Q: What does r²SCAN+DMFT at 600 K with no U on the anions, paramagnetic, at long wavelengths give for MgVO3 (Cmcm)?
A: The long-wavelength index of refraction from dynamical mean-field theory is 1.898.

Task: estimate the r²SCAN+DMFT at 600 K with no U on the anions, paramagnetic, at long wavelengths result for MoNiO6Sr2 (No. 87).
Answer: long-wavelength index of refraction from dynamical mean-field theory 2.349

Q: What does r²SCAN+DMFT at 600 K with no U on the anions, paramagnetic, at long wavelengths give for triclinic NiO6V2?
A: The long-wavelength index of refraction from dynamical mean-field theory is 2.412.

Q: What does r²SCAN+DMFT at 600 K with no U on the anions, paramagnetic, at long wavelengths give for MnO4Sr2 (No. 139)?
A: The long-wavelength index of refraction from dynamical mean-field theory is 2.36.